Compound & System & Theory & Remark & Initial-state O 1s binding-energy shift (relative to its element's mean in the defect-free film) [eV] & Initial-state O 1s binding-energy shift (relative to the same atom without the defect) [eV] \\
\hline
low-density a-InGaZnO$_4$ (ρ = 5.24 g/cm³) & O atom (bonded to 1 In and 3 Zn; 2.90 Å from the defect) at an O vacancy holding one H (charge -1; as H on metal; the missing O was bonded to 1 In, 1 Ga and 1 Zn; nearest metals Ga at 1.7 Å, Zn at 1.9 Å, Zn at 2.9 Å, In at 3.2 Å and In at 3.6 Å) & r2SCAN & not checked against measurements; a learned potential made the glass; it may ionize in a larger cell; metals trap two of the electrons, and in HSE06 such forms are almost never as stable as charge +1; without the cell's charged background, about 0.2 eV higher per unit of positive charge; with the core hole its sign may differ & 0.36 & 0.10 \\